Calculated properties

At the vdW-DF2 level, O2 on unpassivated, bare Pt(111) (coverage 0.94 per nm², intact) shows a shortest O-Pt bond length between adsorbate and surface of 2.05 Å.